Calculated properties

RbKSn2O3 [R-3m] was studied in SCAN, where its directional harmonic mean hole mass ⟨1/mh*⟩⁻¹ equals 0.221 m₀.
A neutral vacancy on the cesium sublattice (site 2 of 2) in Cs2Mg2Br3I3 [P-6m2] (30-atom simulation cell, with respect to the elemental phases) was studied in PBE+D3, where its formation energy E_f equals 5.35 eV.
Within DFT (PBEsol), a (100) surface slab of HfTi2 (≈7-Å-thick layer, film plane {111} in the underlying cubic frame, outermost Ti exchanged for Ta) is found to have a density of electronic states g(E) within roughly 0.2 eV on either side of the Fermi level of 1.522 states/eV per atom.
The (010) surface of HfPtSi2 [Pmc21] (6.8 Å film) was studied in DFT (PBE), where its WF equals 3.43 eV.
The (110) surface of CrB4 [Immm] (9.6 Å film) was studied in BLYP (remark: doubtful), where its WF equals 4.90 eV.
A neutral Se-on-Ge antisite (site 1 of 2) in a sheet of GeAsSe (24-atom cell) was studied in HSE06@PBE (remark: doubtful), where its ionization potential (IP) equals 5.45 eV.
A neutral vacancy on the sulfur sublattice (6-fold site) in Sb2S3 [R-3m] (in the sulfur-rich limit, using a cell of 35 atoms) was studied in PBEsol+D3 (remark: doubtful: it includes the strain energy of another functional's geometry), where its formation energy E_f equals 1.88 eV.
Within DFT (r2SCAN), the Ga2AlSb3 (11-20) surface [P3m1] (6.6 Å slab) is found to have an ionization potential (IP) of 4.92 eV.
Within PET-OMat-S (machine-learned potential), germanium replacing arsenic in ordered AlSb0.5As0.5 [P-4m2] (sublattice concentration 1/8) is found to have a substitution energy of 1.26 eV.
HfZr2NbN4 [P-6m2] was studied in DFT (PBEsol), where its lattice constant a equals 3.093 Å and its c equals 10.92 Å.
Mn3Fe2RuAs3 [Amm2] was studied in PBE+rVV10L (remark: doubtful: it includes the strain energy of another functional's geometry), where its ΔH_mix relative to MnFeAs (P-62m) and MnRuAs (P-62m) equals 4.873 meV per atom.
Within DFT (PBEsol), Rb [Im-3m] is found to have a density of electronic states g(E) within roughly 0.4 eV on either side of the Fermi level of 0.895 states/eV per atom, a directionally averaged bare plasma frequency of 3.821 eV and a product of resistivity and electron mean free path, averaged over directions of 24.60 10⁻¹⁶ Ω m². Experimentally, it has a plasma energy of 3.65 eV (from optical plasma edge, core polarisation neglected).
MgY2GeSb [Pmc2_1] was studied in DFT (PBEsol), where its mean nearest-neighbour (NN) separation for antimony equals 2.794 Å.
A sheet of Sc4SeTe5 [Cm] (1 layer) was studied in rVV10, where its average nearest-neighbour interatomic distance equals 2.824 Å, its vertical distance between the top and bottom atoms equals 7.497 Å, its lattice constant a equals 3.892 Å and its lattice constant b equals 14.87 Å.
the LuAl3 (0001) surface [P6_3/mmc] (4.6 Å slab) was studied in DFT (r2SCAN) (remark: doubtful), where its density of electronic states g(E) within roughly 0.2 eV on either side of the Fermi level equals 0.429 states/eV per atom.
Within optB88-vdW, the hcp Rh (10-11) surface [P6_3/mmc] (6.2 Å slab) is found to have a density of electronic states g(E) within roughly 0.2 eV on either side of the Fermi level of 1.788 states/eV per atom.